zinc-blende Ge₀.₅Si₀.₅, silicon-site zinc, ordered structure, -2 charge state / HSE06 hybrid DFT / separation between the zinc atom and each of its 4 nearest germanium atoms: 2.38 Å / Zn–Ge stretching force constant for the 4 nearest Ge neighbors: 6.5 eV/Å²
diamond-cubic germanium in Fd-3m, substitutional zinc, in the q = -2 charge state / r2SCAN meta-GGA / separation between the zinc atom and each of its 4 nearest germanium atoms: 2.38 Å / Zn–Ge stretching force constant for the 4 nearest Ge neighbors: 6.3 eV/Å²